FeTaB4 (P6/mmm); OFR2 (remark: doubtful: it includes the strain energy of another functional's geometry); enthalpy of formation: -0.38 eV per atom